Calculations on the Cd$_{\mathrm{Pd}}$ defect (site 4 of 4) in CuPd$_9$Pt$_2$ [P4/mmm] (with 5.56% cadmium) with r2SCAN yield a lattice constant a of 3.892 Å, a lattice constant c of 11.76 Å, a mean distance from the doped site to its 12 nearest neighbours of 2.775 Å and a change in volume per atom of 0.996 %.

With r2SCAN, we obtain for the Zn$_{\mathrm{Al}}$ defect (10-fold site) in Al$_3$Nb$_2$ [Fdd2] (site fraction 1/18) a lattice constant a of 9.185 Å, a lattice constant b of 13.22 Å, a lattice constant c of 5.325 Å, a mean distance from the doped site to its 10 nearest neighbours of 2.737 Å and a change in volume per atom of -0.259 %.

With r2SCAN, we obtain for ZrW13B14 [C2] a lattice constant a of 11.39 Å, a lattice constant b of 8.507 Å and a lattice constant c of 7.086 Å.

Calculations on the As$_{\mathrm{Si}}$ defect in CoSiZr [P4/nmm] (site fraction 1/8) with r2SCAN yield a lattice constant a of 3.741 Å, a lattice constant c of 6.403 Å, a mean distance from the doped site to its 4 nearest neighbours of 2.401 Å and a change in volume per atom of 0.237 %.

With r2SCAN, we obtain for Pd$_4$Si$_2$Sr [P4$_2$/mnm] a lattice constant a of 7.953 Å, a lattice constant c of 3.756 Å, a density of 7.960 g/cm³, a mean distance to the nearest neighbour of 2.549 Å and a shortest distance between two atoms of 2.464 Å.

With r2SCAN, we obtain for Ca$_3$CuN$_2$S [P4/mmm] a lattice constant a of 3.726 Å, a lattice constant c of 8.999 Å, a density of 3.240 g/cm³, a mean distance to the nearest neighbour of 2.274 Å and a mean distance from S to its 6 nearest neighbours of 2.654 Å.

Calculations on Ca3Sc3ZnS8 [R-3m] with r2SCAN yield a lattice constant a of 7.531 Å and a lattice constant c of 19.18 Å.

Calculations on RuSnU [P$\bar{6}$2m] with PBEsol yield a lattice constant a of 7.225 Å, a lattice constant c of 3.957 Å, a density of 12.75 g/cm³, a mean distance to the nearest neighbour of 2.788 Å and a mean distance from Ru to its 9 nearest neighbours of 2.848 Å. In experiments on it, a = 7.369, c = 3.961 Å (Fe2P type, X-ray diffraction).

With r2SCAN, we obtain for NiPV [P$\bar{6}$2m] a lattice constant a of 5.796 Å and a lattice constant c of 3.544 Å.

Calculations on CsF$_4$Mn [P4/n] with r2SCAN yield a lattice constant a of 7.957 Å and a lattice constant c of 6.332 Å. In the lab, it shows a = 7.944 Å (tetragonal, 298 K, X-ray diffraction).

Calculations on hexagonal tungsten silicide [P6$_2$22] with r2SCAN yield a lattice constant a of 4.580 Å and a lattice constant c of 6.614 Å. When it is measured, a = 4.61, c = 6.415 Å (hexagonal C40).

Calculations on the Ge$_{\mathrm{Mo}}$ defect (6-fold site) in B$_2$Mo$_3$ [P4/mbm] (with 4.17% germanium) with r2SCAN yield a lattice constant a of 6.013 Å, a lattice constant c of 3.153 Å, a mean distance from the doped site to its 6 nearest neighbours of 2.464 Å and a change in volume per atom of 0.325 %.

With r2SCAN, we obtain for Au$_3$Bi$_2$Sn [Fmmm] a lattice constant a of 5.831 Å, a lattice constant b of 5.821 Å, a lattice constant c of 17.52 Å, a density of 12.59 g/cm³, a mean distance to the nearest neighbour of 2.872 Å and a mean distance from Bi to its 6 nearest neighbours of 2.927 Å.

Calculations on Sn substituting for In (site 5 of 5) in In5AlAs6 [Pm] (1 in 10) with r2SCAN yield a lattice constant a of 7.435 Å, a lattice constant b of 4.285 Å, a lattice constant c of 10.49 Å, a mean distance from the doped site to its 4 nearest neighbours of 2.662 Å and a change in volume per atom of 1.415 %.

With r2SCAN, we obtain for Al$_8$P$_5$Sb$_3$ [Amm2] a lattice constant a of 4.056 Å, a lattice constant b of 8.123 Å and a lattice constant c of 22.88 Å.

Calculations on Br substituting for Te in stannite Cu2ZnSiTe4 [I-42m] (1 in 16) with r2SCAN yield a lattice constant a of 5.983 Å, a lattice constant c of 11.95 Å, a mean distance from the doped site to its 4 nearest neighbours of 2.699 Å and a change in volume per atom of 0.539 %.

Calculations on Al substituting for Co in Co4PdSe8 [I-4m2] (1 in 8) with r2SCAN yield a lattice constant a of 7.110 Å, a lattice constant c of 9.989 Å, a mean distance from the doped site to its 6 nearest neighbours of 2.527 Å and a change in volume per atom of 1.827 %.

Calculations on CrHf$_2$Mo$_3$ [R$\bar{3}$m] with r2SCAN yield a lattice constant a of 5.294 Å and a lattice constant c of 12.68 Å.

Calculations on CdCl$_6$Sn [R$\bar{3}$] with r2SCAN yield a lattice constant a of 6.312 Å and a lattice constant c of 17.37 Å.

Calculations on Zr2S3 [C2/m] with r2SCAN yield a lattice constant a of 6.291 Å, a lattice constant b of 10.90 Å and a lattice constant c of 6.345 Å.

Calculations on the Lu$_{\mathrm{W}}$ defect in Rh$_3$W [P6$_3$/mmc] (site fraction 1/6) with r2SCAN yield a lattice constant a of 5.484 Å, a lattice constant c of 4.383 Å, a mean distance from the doped site to its 12 nearest neighbours of 2.781 Å and a change in volume per atom of 1.634 %.

With r2SCAN, we obtain for Au$_2$In$_6$Pd [Immm] a lattice constant a of 4.622 Å, a lattice constant b of 6.504 Å, a lattice constant c of 13.79 Å, a density of 9.530 g/cm³, a mean distance to the nearest neighbour of 2.784 Å and a shortest distance between two atoms of 2.761 Å.

Calculations on BaCa$_2$CuSr [P2/m] with PBEsol yield a lattice constant a of 5.802 Å, a lattice constant b of 5.788 Å and a lattice constant c of 5.961 Å.

With r2SCAN, we obtain for the Zr$_{\mathrm{Hf}}$ defect in hafnium digermanide (HfGe$_2$) [P3$_2$12] (site fraction 1/9) a lattice constant a of 5.108 Å, a lattice constant c of 7.024 Å, a mean distance from the doped site to its 10 nearest neighbours of 2.886 Å and a change in volume per atom of 0.345 %.